Computed values

* GaN (gallium nitride), complex formed by a calcium-on-gallium substitution and a sulfur-on-nitrogen substitution (Ca_Ga–S_N), charge +1, spin 1/2, about Cs symmetry, nucleus: N with 3 Ga at 1.95 to 2.02 Å and 1 Ca at 2.22 Å, with the most spin: HSE06 smallest-magnitude principal value of the ¹⁴N hyperfine tensor -6.60 MHz, ¹⁴N principal hyperfine coupling constant (middle by magnitude) -6.81 MHz, principal ¹⁴N hyperfine coupling constant of largest magnitude 102 MHz, core-polarization contribution to the ¹⁴N isotropic hyperfine coupling constant -36.8 MHz
* AlN (aluminum nitride), complex formed by a boron-on-aluminum substitution and a scandium-on-aluminum substitution (B_Al–Sc_Al), charge -1, spin 1/2, about C1 symmetry, nucleus: N with 4 Al at 1.88 to 1.93 Å, 3.54 Å from the atom with the most spin: HSE06 smallest-magnitude principal value of the ¹⁴N hyperfine tensor 32.1 MHz, ¹⁴N principal hyperfine coupling constant (middle by magnitude) 32.3 MHz, principal ¹⁴N hyperfine coupling constant of largest magnitude 36.8 MHz, core-polarization contribution to the ¹⁴N isotropic hyperfine coupling constant -0.77 MHz
* hexagonal boron nitride, complex formed by an aluminum-on-boron substitution and an oxygen-on-nitrogen substitution (Al_B–O_N), at the measured lattice, charge 0, spin 1/2, about Cs symmetry, nucleus: N with 3 B at 1.45 to 1.51 Å and 1 Al at 2.26 Å, 1.51 Å from the atom with the most spin: HSE06 smallest-magnitude principal value of the ¹⁴N hyperfine tensor 26.1 MHz, ¹⁴N principal hyperfine coupling constant (middle by magnitude) 26.6 MHz, principal ¹⁴N hyperfine coupling constant of largest magnitude 39.7 MHz, core-polarization contribution to the ¹⁴N isotropic hyperfine coupling constant -3.61 MHz